Computed values

| Formula | Symmetry | System | Functional | Remark | Isotropic hf interaction constant a of ⁶⁹Ga [MHz] | ⁶⁹Ga anisotropic hyperfine parameter b (A∥ = a + 2b) [MHz] |
|---|---|---|---|---|---|---|
| wurtzite GaN | - | Al-Fe pair (Al_{Ga}–Fe_{Ga}), charge 0, spin 5/2, about C1 symmetry, nucleus: Ga with 4 N at 1.94 to 1.95 Å, 3.18 Å from the atom with the most spin, the lower in isotropic coupling's size of 2 such | HSE06 | the isotropic part lacks core polarization | 6.04 | 0.99 |
| β-Ga2O3 | - | N-Ga pair (N_{O}–Ga_{i}), charge +1, spin 1/2, on the O site with 3 Ga at a mean 1.87 Å, about Cs symmetry, nucleus: Ga with 3 O at 1.85 to 1.95 Å, 1 N at 1.96 Å and 1 Ga at 2.52 Å, part of the defect and with the most spin | DD-PBE0 on HSE06 geometries | this charge is never the stable one; the isotropic part lacks core polarization | 1847 | 64.7 |
| zinc-blende AsGa | #216 | Zr substituting for Ga (Zr_{Ga}), charge 0, spin 1/2, about D2 symmetry, nucleus: Ga with 4 As at 2.45 Å, 8.03 Å from the atom with the most spin, mean of 4 alike | PBEsol on HSE06 geometries | the isotropic part lacks core polarization | 6.95 | 0.21 |
| zinc-blende GaP | F-43m | Zr on Ga's site, charge -1, spin 1, about Td symmetry, nucleus: Ga with 4 P at 2.33 to 2.37 Å, 3.91 Å from the atom with the most spin, mean of 12 alike | PBEsol on HSE06 geometries | a mean over unlike nuclei or directions; the isotropic part lacks core polarization | 121 | 1.42 |